SnZn<sub>4</sub>Se<sub>5</sub> in Imm2, under biaxial strain of +1% in the (001) plane, other dimensions fixed / PET-OMat-S (machine-learned potential) / elastic strain energy 1.580 meV atom⁻¹ / average in-plane stress (tensile positive) 0.955 GPa
3R-WSe<sub>2</sub> in R3m, (0001) plane strained biaxially by +0.5% / LDA / elastic strain energy 0.683 meV atom⁻¹ / average in-plane stress (tensile positive) 1.191 GPa